Relaxed structures from a DFT study of dicobalt hexacarbonyl tert-butylacetylene adsorbed on Si0.5Ge0.5(100), with OH on each dimer's Si and H on its Ge, on alternate sides of the row

They can include metastable forms and reference structures, such as a clean host or a free molecule. Learned potentials proposed many of the starting structures, and made any amorphous part.

A slab (C12Co2Ge56H58O14Si56), relaxed in r2SCAN+rVV10 with the first 64 atoms held:
198
Lattice="15.6507 0 0 0 15.6507 0 0 0 35" pbc="T T F"
H 3.106 1.932 5.044
H 12.511 1.949 5.015
H 0.802 1.977 5.049
H 4.72 1.985 5.044
H 7.021 1.953 5.046
H 8.6 1.961 5.017
H 10.97 1.971 5.021
H 14.876 1.952 5.017
H 0.786 5.855 5
H 3.148 5.877 5.029
H 4.722 5.863 5.037
H 7.016 5.871 5.036
H 8.607 5.855 5.006
H 10.966 5.875 5.018
H 12.543 5.861 5.042
H 14.841 5.87 5.036
H 0.775 9.786 5.017
H 3.144 9.796 5.021
H 4.685 9.774 5.015
H 7.051 9.777 5.017
H 8.627 9.803 5.049
H 10.931 9.757 5.044
H 12.545 9.81 5.044
H 14.847 9.778 5.046
H 0.782 13.68 5.006
H 3.14 13.701 5.018
H 4.718 13.687 5.042
H 7.015 13.696 5.036
H 8.612 13.68 5
H 10.973 13.703 5.029
H 12.547 13.688 5.037
H 14.841 13.697 5.036
Si 1.956 1.956 5.959
Si 5.869 1.956 5.959
Ge 9.782 1.956 5.959
Ge 13.694 1.956 5.959
Ge 1.956 5.869 5.959
Si 5.869 5.869 5.959
Ge 9.782 5.869 5.959
Si 13.694 5.869 5.959
Ge 1.956 9.782 5.959
Ge 5.869 9.782 5.959
Si 9.782 9.782 5.959
Si 13.694 9.782 5.959
Ge 1.956 13.694 5.959
Si 5.869 13.694 5.959
Ge 9.782 13.694 5.959
Si 13.694 13.694 5.959
Ge 1.956 0 7.343
Si 5.869 0 7.343
Si 9.782 0 7.343
Si 13.694 0 7.343
Si 1.956 3.913 7.343
Ge 5.869 3.913 7.343
Ge 9.782 3.913 7.343
Ge 13.694 3.913 7.343
Si 1.956 7.825 7.343
Si 5.869 7.825 7.343
Ge 9.782 7.825 7.343
Si 13.694 7.825 7.343
Ge 1.956 11.738 7.343
Ge 5.869 11.738 7.343
Si 9.782 11.738 7.343
Ge 13.694 11.738 7.343
Ge 7.826 0.007 8.72
Ge 0.025 3.924 8.743
Si 11.739 3.932 8.716
Si 3.89 3.958 8.704
Ge 0.001 7.833 8.725
Si 3.912 7.764 8.676
Si 11.766 7.79 8.688
Ge 7.852 11.747 8.741
Si 3.914 11.759 8.716
Si 11.715 11.784 8.705
Si 3.939 15.617 8.689
Si 11.739 15.591 8.676
Ge 7.823 3.955 8.787
Ge 7.796 7.793 8.758
Ge 15.647 11.782 8.788
Ge 15.621 15.623 8.763
Ge 11.755 1.928 9.992
Ge 3.935 1.951 9.993
Ge 3.929 9.754 9.991
Ge 11.765 9.775 9.99
Si 7.806 1.963 10.065
Si 15.63 1.96 10.061
Si 3.933 5.869 10.132
Si 7.81 9.779 10.054
Si 15.636 9.792 10.071
Si 11.762 13.696 10.133
Si 7.793 5.883 10.225
Ge 11.758 5.869 10.166
Ge 15.642 5.882 10.223
Ge 3.93 13.696 10.167
Ge 7.817 13.708 10.214
Si 15.619 13.71 10.228
Si 5.879 9.785 11.349
Ge 1.947 1.935 11.379
Si 5.878 1.938 11.362
Ge 9.772 1.94 11.385
Si 13.699 1.973 11.361
Ge 9.777 9.748 11.373
Ge 1.952 9.78 11.393
Si 13.703 9.767 11.364
Ge 2.011 5.868 11.623
Si 5.841 5.892 11.565
Ge 9.76 5.899 11.63
Si 13.688 5.87 11.637
Ge 1.934 13.726 11.638
Si 5.866 13.699 11.627
Ge 9.834 13.701 11.615
Si 13.668 13.722 11.571
Si 5.88 0.101 12.841
Si 13.707 0.117 12.809
Si 13.691 3.811 12.843
Si 5.884 7.934 12.806
Si 13.701 7.929 12.841
Si 5.863 11.632 12.812
Si 1.944 0.113 12.917
Ge 5.841 3.826 12.85
Ge 9.812 3.818 12.935
Si 9.776 7.931 12.92
Ge 9.803 11.627 12.927
Ge 13.673 11.652 12.854
Ge 9.777 0.089 12.979
Ge 1.979 3.801 12.951
Ge 1.957 7.919 12.969
Ge 1.979 11.651 12.962
Ge 3.933 0.72 14.106
Si 7.769 0.702 14.142
Si 15.624 0.671 14.076
Ge 11.815 0.776 14.145
Ge 15.597 3.138 14.135
Ge 7.8 3.158 14.149
Si 11.81 3.235 14.12
Si 7.802 8.484 14.072
Si 15.598 8.505 14.136
Ge 3.994 8.597 14.139
Ge 11.758 8.555 14.119
Ge 7.77 10.95 14.103
Si 11.765 11.014 14.141
Si 3.991 11.051 14.106
Si 3.949 3.18 14.156
Ge 15.619 10.969 14.17
H 3.982 0.129 15.524
O 15.618 0.003 15.6
H 11.902 0.235 15.586
H 7.756 3.679 15.6
H 15.548 3.661 15.579
O 11.941 3.896 15.637
O 7.811 7.839 15.602
H 11.807 7.997 15.555
H 4.081 8.068 15.584
H 7.724 11.472 15.553
H 15.549 11.516 15.605
O 4.048 11.695 15.642
O 7.76 0.112 15.694
O 4.116 3.802 15.677
O 15.605 7.859 15.663
O 11.903 11.647 15.667
H 6.954 7.717 16.02
H 4.936 11.793 16.004
H 14.751 15.484 15.983
H 14.751 7.76 16.093
H 11.156 3.864 16.19
H 11.124 11.607 16.227
H 7.183 0.577 16.308
H 3.495 3.479 16.338
H 2.817 13.83 16.461
O 2.171 2.016 17.178
H 1.534 11.318 17.434
C 2.873 13.996 17.525
O 6.262 12.683 17.581
O 5.533 1.319 17.671
C 2.102 1.064 17.812
C 5.512 13.413 18.048
C 5.034 0.37 18.081
H 3.883 10.987 18.209
O 14.842 14.641 18.331
C 1.206 11.463 18.465
H 0.327 12.108 18.461
C 0.305 14.851 18.495
C 2.722 13.38 18.703
Co 4.339 14.516 18.711
Co 1.994 15.209 18.754
H 0.913 10.494 18.874
C 3.55 11.112 19.24
C 2.343 12.06 19.309
H 3.259 10.133 19.626
H 4.38 11.486 19.842
C 4.725 14.464 20.454
C 1.948 15.629 20.484
C 1.899 12.22 20.762
H 1.005 12.844 20.831
H 1.667 11.243 21.19
H 2.683 12.679 21.367
O 1.933 0.241 21.596
O 4.985 14.4 21.564

A slab (C12Co2Ge56H58O14Si56), relaxed in r2SCAN+rVV10 with the first 64 atoms held:
198
Lattice="15.6507 0 0 0 15.6507 0 0 0 35" pbc="T T F"
H 3.106 1.932 5.044
H 12.511 1.949 5.015
H 0.802 1.977 5.049
H 4.72 1.985 5.044
H 7.021 1.953 5.046
H 8.6 1.961 5.017
H 10.97 1.971 5.021
H 14.876 1.952 5.017
H 0.786 5.855 5
H 3.148 5.877 5.029
H 4.722 5.863 5.037
H 7.016 5.871 5.036
H 8.607 5.855 5.006
H 10.966 5.875 5.018
H 12.543 5.861 5.042
H 14.841 5.87 5.036
H 0.775 9.786 5.017
H 3.144 9.796 5.021
H 4.685 9.774 5.015
H 7.051 9.777 5.017
H 8.627 9.803 5.049
H 10.931 9.757 5.044
H 12.545 9.81 5.044
H 14.847 9.778 5.046
H 0.782 13.68 5.006
H 3.14 13.701 5.018
H 4.718 13.687 5.042
H 7.015 13.696 5.036
H 8.612 13.68 5
H 10.973 13.703 5.029
H 12.547 13.688 5.037
H 14.841 13.697 5.036
Si 1.956 1.956 5.959
Si 5.869 1.956 5.959
Ge 9.782 1.956 5.959
Ge 13.694 1.956 5.959
Ge 1.956 5.869 5.959
Si 5.869 5.869 5.959
Ge 9.782 5.869 5.959
Si 13.694 5.869 5.959
Ge 1.956 9.782 5.959
Ge 5.869 9.782 5.959
Si 9.782 9.782 5.959
Si 13.694 9.782 5.959
Ge 1.956 13.694 5.959
Si 5.869 13.694 5.959
Ge 9.782 13.694 5.959
Si 13.694 13.694 5.959
Ge 1.956 0 7.343
Si 5.869 0 7.343
Si 9.782 0 7.343
Si 13.694 0 7.343
Si 1.956 3.913 7.343
Ge 5.869 3.913 7.343
Ge 9.782 3.913 7.343
Ge 13.694 3.913 7.343
Si 1.956 7.825 7.343
Si 5.869 7.825 7.343
Ge 9.782 7.825 7.343
Si 13.694 7.825 7.343
Ge 1.956 11.738 7.343
Ge 5.869 11.738 7.343
Si 9.782 11.738 7.343
Ge 13.694 11.738 7.343
Ge 7.826 0.006 8.72
Ge 0.025 3.924 8.743
Si 11.739 3.932 8.716
Si 3.89 3.958 8.704
Ge 0.001 7.831 8.725
Si 3.912 7.764 8.676
Si 11.765 7.789 8.688
Ge 7.852 11.747 8.741
Si 3.914 11.758 8.716
Si 11.715 11.784 8.704
Si 3.939 15.617 8.689
Si 11.739 15.591 8.675
Ge 7.823 3.955 8.787
Ge 7.796 7.793 8.759
Ge 15.647 11.782 8.788
Ge 15.621 15.623 8.763
Ge 11.755 1.928 9.992
Ge 3.935 1.95 9.993
Ge 3.929 9.753 9.991
Ge 11.762 9.774 9.989
Si 7.806 1.963 10.066
Si 15.63 1.96 10.062
Si 3.933 5.868 10.133
Si 7.809 9.779 10.055
Si 15.634 9.791 10.069
Si 11.761 13.696 10.133
Si 7.793 5.882 10.225
Ge 11.757 5.869 10.166
Ge 15.642 5.881 10.223
Ge 3.93 13.695 10.167
Ge 7.817 13.708 10.214
Si 15.618 13.709 10.227
Ge 1.947 1.935 11.379
Si 5.877 1.937 11.364
Ge 9.771 1.94 11.385
Si 13.698 1.973 11.361
Ge 9.775 9.748 11.374
Ge 1.95 9.778 11.391
Si 5.878 9.786 11.35
Si 13.701 9.765 11.361
Ge 2.011 5.867 11.623
Si 5.841 5.891 11.567
Ge 9.759 5.898 11.631
Si 13.687 5.869 11.636
Ge 1.933 13.725 11.636
Si 5.865 13.698 11.627
Ge 9.834 13.7 11.615
Si 13.667 13.722 11.569
Si 5.879 0.1 12.842
Si 13.706 0.116 12.808
Si 13.69 3.811 12.843
Si 5.883 7.933 12.806
Si 13.699 7.928 12.84
Si 5.86 11.631 12.815
Ge 13.67 11.652 12.848
Si 1.943 0.111 12.916
Ge 5.841 3.825 12.853
Ge 9.811 3.817 12.936
Si 9.775 7.931 12.92
Ge 9.8 11.627 12.929
Ge 9.776 0.089 12.979
Ge 1.98 3.8 12.952
Ge 1.955 7.918 12.968
Ge 1.976 11.65 12.959
Ge 3.931 0.716 14.108
Si 7.769 0.698 14.143
Si 15.624 0.67 14.074
Ge 11.815 0.775 14.144
Ge 15.597 3.136 14.135
Si 11.81 3.234 14.12
Si 7.801 8.484 14.074
Si 15.595 8.506 14.135
Ge 3.992 8.596 14.138
Ge 11.757 8.555 14.119
Si 3.985 11.05 14.106
Ge 7.767 10.951 14.106
Si 11.765 11.014 14.14
Si 3.949 3.175 14.159
Ge 7.8 3.155 14.152
Ge 15.615 10.97 14.164
H 3.979 0.123 15.526
O 15.616 0.002 15.598
H 11.902 0.233 15.586
H 7.756 3.678 15.601
H 15.548 3.657 15.58
O 11.941 3.894 15.637
O 7.811 7.838 15.603
H 11.808 7.998 15.555
H 4.078 8.067 15.584
H 7.72 11.475 15.556
H 15.536 11.521 15.595
O 4.025 11.692 15.642
O 7.766 0.102 15.692
O 4.115 3.792 15.682
O 15.6 7.862 15.663
O 11.908 11.647 15.665
H 6.954 7.715 16.021
H 4.904 11.748 16.034
H 14.749 15.494 15.984
H 14.744 7.752 16.086
H 11.157 3.859 16.192
H 11.13 11.606 16.229
H 7.157 0.53 16.303
H 3.498 3.462 16.343
H 2.762 13.818 16.473
O 2.201 1.998 17.214
H 1.376 11.335 17.387
C 2.802 13.962 17.541
O 5.538 1.18 17.728
O 6.162 12.526 17.688
C 2.103 1.045 17.842
C 5.012 0.247 18.139
C 5.417 13.277 18.13
H 3.692 10.913 18.197
O 14.776 14.708 18.328
C 1.031 11.478 18.411
H 0.174 12.154 18.398
C 0.244 14.882 18.498
C 2.608 13.336 18.706
H 0.695 10.515 18.801
Co 4.262 14.416 18.761
Co 1.94 15.188 18.773
C 3.343 11.033 19.224
C 2.17 12.023 19.286
H 3.011 10.059 19.587
H 4.174 11.367 19.848
C 4.61 14.341 20.511
C 1.884 15.593 20.506
C 1.703 12.179 20.732
H 0.832 12.833 20.792
H 1.427 11.205 21.141
H 2.491 12.6 21.359
O 1.858 0.194 21.62
O 4.844 14.259 21.626

A slab (Ge56H48O8Si56), relaxed in r2SCAN+rVV10 with the first 64 atoms held:
168
Lattice="15.6507 0 0 0 15.6507 0 0 0 28" pbc="T T F"
H 3.106 1.932 5.044
H 12.511 1.949 5.015
H 0.802 1.977 5.049
H 4.72 1.985 5.044
H 7.021 1.953 5.046
H 8.6 1.961 5.017
H 10.97 1.971 5.021
H 14.876 1.952 5.017
H 0.786 5.855 5
H 3.148 5.877 5.029
H 4.722 5.863 5.037
H 7.016 5.871 5.036
H 8.607 5.855 5.006
H 10.966 5.875 5.018
H 12.543 5.861 5.042
H 14.841 5.87 5.036
H 0.775 9.786 5.017
H 3.144 9.796 5.021
H 4.685 9.774 5.015
H 7.051 9.777 5.017
H 8.627 9.803 5.049
H 10.931 9.757 5.044
H 12.545 9.81 5.044
H 14.847 9.778 5.046
H 0.782 13.68 5.006
H 3.14 13.701 5.018
H 4.718 13.687 5.042
H 7.015 13.696 5.036
H 8.612 13.68 5
H 10.973 13.703 5.029
H 12.547 13.688 5.037
H 14.841 13.697 5.036
Si 1.956 1.956 5.959
Si 5.869 1.956 5.959
Ge 9.782 1.956 5.959
Ge 13.694 1.956 5.959
Ge 1.956 5.869 5.959
Si 5.869 5.869 5.959
Ge 9.782 5.869 5.959
Si 13.694 5.869 5.959
Ge 1.956 9.782 5.959
Ge 5.869 9.782 5.959
Si 9.782 9.782 5.959
Si 13.694 9.782 5.959
Ge 1.956 13.694 5.959
Si 5.869 13.694 5.959
Ge 9.782 13.694 5.959
Si 13.694 13.694 5.959
Ge 1.956 0 7.343
Si 5.869 0 7.343
Si 9.782 0 7.343
Si 13.694 0 7.343
Si 1.956 3.913 7.343
Ge 5.869 3.913 7.343
Ge 9.782 3.913 7.343
Ge 13.694 3.913 7.343
Si 1.956 7.825 7.343
Si 5.869 7.825 7.343
Ge 9.782 7.825 7.343
Si 13.694 7.825 7.343
Ge 1.956 11.738 7.343
Ge 5.869 11.738 7.343
Si 9.782 11.738 7.343
Ge 13.694 11.738 7.343
Ge 7.826 0.007 8.72
Ge 0.025 3.923 8.743
Si 11.74 3.933 8.716
Si 3.89 3.958 8.703
Ge 0 7.833 8.723
Si 3.913 7.765 8.675
Si 11.765 7.791 8.689
Ge 7.851 11.748 8.742
Si 3.914 11.758 8.715
Si 11.716 11.784 8.705
Si 3.939 15.616 8.689
Si 11.739 15.59 8.676
Ge 7.822 3.956 8.787
Ge 7.795 7.795 8.76
Ge 15.647 11.782 8.788
Ge 15.62 15.621 8.763
Ge 3.936 1.95 9.991
Ge 11.759 1.928 9.991
Ge 3.929 9.754 9.99
Ge 11.763 9.776 9.993
Si 7.805 1.964 10.065
Si 15.63 1.958 10.061
Si 3.936 5.869 10.131
Si 7.807 9.781 10.057
Si 15.633 9.791 10.069
Si 11.765 13.694 10.134
Si 7.793 5.884 10.225
Ge 11.756 5.869 10.166
Ge 15.64 5.883 10.219
Ge 3.928 13.694 10.167
Ge 7.815 13.708 10.216
Si 15.619 13.71 10.23
Ge 1.949 1.925 11.377
Si 5.876 1.94 11.364
Ge 9.774 1.945 11.379
Si 13.701 1.97 11.364
Ge 1.95 9.779 11.386
Si 5.875 9.791 11.354
Ge 9.773 9.751 11.377
Si 13.702 9.768 11.366
Ge 2.011 5.873 11.613
Si 5.843 5.894 11.568
Ge 9.758 5.9 11.632
Si 13.686 5.871 11.634
Ge 1.933 13.723 11.64
Si 5.861 13.697 11.63
Ge 9.836 13.697 11.612
Si 13.669 13.72 11.576
Si 5.873 0.102 12.84
Si 13.712 0.115 12.817
Si 13.688 3.813 12.841
Si 5.882 7.937 12.807
Si 13.7 7.928 12.84
Si 5.854 11.634 12.824
Si 1.947 0.109 12.924
Ge 1.974 3.803 12.931
Ge 5.847 3.827 12.855
Ge 9.809 3.817 12.936
Si 9.773 7.933 12.922
Ge 9.802 11.628 12.933
Ge 13.677 11.65 12.862
Ge 9.786 0.091 12.963
Ge 1.958 7.919 12.963
Ge 1.974 11.644 12.955
Ge 3.932 0.729 14.12
Si 7.776 0.679 14.123
Si 15.63 0.671 14.085
Ge 11.815 0.777 14.142
Ge 15.599 3.138 14.124
Si 3.938 3.188 14.14
Si 11.809 3.235 14.119
Si 7.798 8.486 14.076
Si 15.6 8.499 14.131
Ge 3.992 8.601 14.139
Ge 11.757 8.553 14.119
Ge 7.765 10.955 14.108
Si 11.766 11.011 14.143
Si 3.975 11.059 14.118
Ge 7.803 3.141 14.156
Ge 15.624 10.962 14.177
O 0.002 0.024 15.612
H 3.984 0.173 15.556
H 11.89 0.236 15.584
H 7.762 3.667 15.604
H 15.564 3.665 15.57
O 11.939 3.893 15.638
O 7.801 7.843 15.607
O 15.621 7.831 15.648
H 11.807 7.995 15.555
H 4.075 8.058 15.58
H 7.711 11.476 15.563
H 15.575 11.498 15.616
O 3.968 11.714 15.642
O 7.797 0.033 15.653
O 4.077 3.817 15.668
O 11.902 11.638 15.672
H 6.94 7.691 16.006
H 14.786 7.812 16.124
H 4.809 11.722 16.107
H 14.81 15.623 16.072
H 6.99 0.133 16.166
H 3.289 3.792 16.219
H 11.151 3.865 16.188
H 11.129 11.571 16.239
